compound	case	method	remark	lower-bound log₁₀ uptake-rate ratio, TiC(100)/Si3N4, at 550 °C	upper limit of log10 of the uptake rate on TiC(100) over that on Si3N4 at 550 °C
clean TiC(100) versus NH2/NH-terminated amorphous Si3N4 (4.3 and 4.3 nm⁻², respectively)	initial uptake of MoF6 with no inhibitor, precursor pressure at the surface 10 Pa	transition-state theory on optB88-vdW//r2SCAN+rVV10 (no better than guessing on published processes)	r2SCAN+rVV10 missed its lab check on sticking probabilities; first steps on ideal surfaces, not a film's selectivity; one patch of a glass that a learned potential made; the limits are for a further step that takes 1 s or no time; the slab has a lower form; this approach missed its lab check on selectivity; uptake on TiC(100) may be too high	1.4	2.4